Calculated properties

MoSi2 growth on Si-terminated h-MoSi2(10-11) by thermal ALD with sequential MoOCl4 and Si3H8 pulses, doses: 10 Pa for 2 s then 100 Pa for 10 s, with 5 s purges
functional: a mean-field microkinetic model on rev-vdW-DF2 (worse than guessing on published processes)
remark: this model missed its lab check; some by-products' volatility is assumed; saturation is unsure, as dense layers rebuild the surface; no growth of MoSi2, with solid SiO2 favoured; that may be false, as this functional puts deposition too far uphill; the amount may depend on the film's assumed reach
net growth per cycle of molybdenum at a deposition temperature of 100 °C: 0.00 atoms/nm²
net growth per cycle of silicon at a deposition temperature of 100 °C: 0.00 atoms/nm²
net growth per cycle of molybdenum at a deposition temperature of 200 °C: 0.00 atoms/nm²
net growth per cycle of silicon at a deposition temperature of 200 °C: 0.00 atoms/nm²

thermal ALD of Mo2N on Mo/N-terminated β-Mo2N(001) from MoCl4, then NH3, then H2, doses: 10 Pa for 2 s then 100 Pa for 10 s then 100 Pa for 10 s, with 5 s purges
functional: a mean-field microkinetic model on RPBE//rev-vdW-DF2 (worse than guessing on published processes)
remark: this model missed its lab check; the model lacks some of a nitride's states, so a lack of growth may be false; saturation is unsure, as dense layers rebuild the surface; no growth of Mo2N; that may be false, as this functional puts deposition too far uphill
net growth per cycle of molybdenum at a deposition temperature of 400 °C: -0.017 atoms/nm²
net growth per cycle of nitrogen at a deposition temperature of 400 °C: -0.0060 atoms/nm²

Mo thermal ALD on Mo(111) with MoCl4 as the precursor and Si2H6 as the co-reactant, doses: 10 Pa for 2 s then 100 Pa for 10 s, with 5 s purges
functional: a mean-field microkinetic model on RPBE//rev-vdW-DF2 (worse than guessing on published processes)
remark: this model missed its lab check; some by-products' volatility is assumed; no growth of Mo, with solid MoSi2 favoured; that may be false, as this functional puts deposition too far uphill
net growth per cycle of molybdenum at a deposition temperature of 100 °C: 0.00 atoms/nm²

thermal ALD of Mo5Si3 on Si-terminated Mo5Si3(110) from Mo((CH3)3CN)2(N(CH3)2)2, then SiH2I2, doses: 10 Pa for 2 s then 100 Pa for 10 s, with 5 s purges
functional: a mean-field microkinetic model on r²SCAN+rVV10//rev-vdW-DF2 (worse than guessing on published processes)
remark: this model missed its lab check; growth from the precursor alone may be false; the model has no sink for the precursor's carbon, so any that stays limits growth; some by-products' volatility is assumed; saturation is unsure, as dense layers rebuild the surface; no growth of Mo5Si3, with solid Si3N4 favoured; that may be false, as this functional puts deposition too far uphill
net growth per cycle of molybdenum at a deposition temperature of 400 °C: 0.00 atoms/nm²
net growth per cycle of silicon at a deposition temperature of 400 °C: 0.00 atoms/nm²